DFT results

amorphous InGaZnO4 of low density (5.53 g/cm³), In atom (bonded to 6 O at 2.12 to 2.47 Å), defect-free, quenched sample 6 by r2SCAN with semicore states (remark: such values missed their lab check, which had only other elements; a learned potential made the glass) => quadrupole coupling C_Q of ¹¹⁵In 136 MHz